DFT results

1. Hf3TiO8 (Cmmm): SevenNet-0 (machine-learned potential) formation enthalpy -3.34 eV per atom
2. Sr$_{2}$Ca$_{2}$Sb$_{2}$S (#139), +2.25% shear strain between [001] and [110]: r2SCAN meta-GGA calculated energy gap 1.16 eV